DFT-PBE run on Pb2ZrSnO6 (space group P4/mmm, no. 123) finished: lowest optical phonon at the zone centre (negative if imaginary) = -103.2 cm⁻¹
DFT-PBEsol run on rubidium tetrachloroplatinate (space group P4/mmm, no. 123) finished: lowest optical phonon at the zone centre (negative if imaginary) = 63.66 cm⁻¹, mean electronic relative permittivity = 2.749, long-wavelength refractive index (mean over directions) = 1.658
DFT-r2SCAN run on Mg2CdZn2Se5 (space group Imm2, no. 44) finished: lowest optical phonon at the zone centre (negative if imaginary) = 40.15 cm⁻¹, mean electronic relative permittivity = 5.434, long-wavelength refractive index (mean over directions) = 2.331
DFT-r2SCAN run on Cd2SSe (space group R3m, no. 160) finished: lowest optical phonon at the zone centre (negative if imaginary) = 37.35 cm⁻¹
DFT-PBE run on TaMoN2 (space group Pmm2, no. 25) finished: lowest optical phonon at the zone centre (negative if imaginary) = 165.7 cm⁻¹
DFT-PBE run on β-lithium phosphate (space group Pmn21, no. 31) finished: lowest optical phonon at the zone centre (negative if imaginary) = 158.6 cm⁻¹, mean electronic relative permittivity = 2.527, long-wavelength refractive index (mean over directions) = 1.590 [experiment: refractive index = 1.567 (lithiophosphate, at 589 nm, greatest principal value)]
optB88-vdW run on ZrSSe (space group P-3m1) finished: lowest optical phonon at the zone centre (negative if imaginary) = 25.30 cm⁻¹
PBE+D3(BJ) run on TlGaSeTe (space group P-6m2, no. 187) finished: lowest optical phonon at the zone centre (negative if imaginary) = 15.81 cm⁻¹
optB88-vdW run on Zn2AsBr (space group R3m, no. 160) finished: lowest optical phonon at the zone centre (negative if imaginary) = 52.51 cm⁻¹
PET-OMat-S (machine-learned potential) run on Sc7V (space group P-6m2, no. 187) finished: lowest optical phonon at the zone centre (negative if imaginary) = 44.70 cm⁻¹
DFT-PBE run on cubic lanthanum aluminate, under biaxial strain of +1.6% in the (001) plane finished: lowest optical phonon at the zone centre (negative if imaginary) = 118.7 cm⁻¹
DFT-PBEsol run on LiCaP (space group P-62m, no. 189), under biaxial strain of +2% in the (0001) plane finished: lowest optical phonon at the zone centre (negative if imaginary) = 144.3 cm⁻¹
DFT-PBE run on CaHgGeSe3 (space group P-6, no. 174) finished: lowest optical phonon at the zone centre (negative if imaginary) = 31.45 cm⁻¹
Stillinger-Weber (force field) run on CdZn3S3Se (space group P3m1, no. 156), under biaxial strain of +3% in the (0001) plane finished: lowest optical phonon at the zone centre (negative if imaginary) = 60.57 cm⁻¹
DFT-PBE run on platinum dialuminide (space group I4/mmm, no. 139), under biaxial strain of -3% in the (001) plane finished: lowest optical phonon at the zone centre (negative if imaginary) = 179.2 cm⁻¹
SevenNet-l3i5 (machine-learned potential) run on VGeSn (space group Fdd2) finished: lowest optical phonon at the zone centre (negative if imaginary) = 15.45 cm⁻¹